First-principles data

When Nb₃Ni₂Si (niobium nickel silicide) [#227] (r²SCAN geometry) is calculated with r2SCAN with spin–orbit coupling + Boltzmann transport with a constant mean free path (remark: not checked against measurements), the orbital magnetoresistance with the field perpendicular to the current (three-axis average, field × mean free path = 100 T nm) is 5.3 %, the orbital magnetoresistance with the field perpendicular to the current (three-axis average, field × mean free path = 1000 T nm) is 100 %, the longitudinal orbital MR ratio [ρ(B) − ρ(0)]/ρ(0) at Bℓ = 100 T nm, three-axis mean is 3.1 % and the longitudinal orbital MR ratio [ρ(B) − ρ(0)]/ρ(0) at Bℓ = 1000 T nm, three-axis mean is 36 %.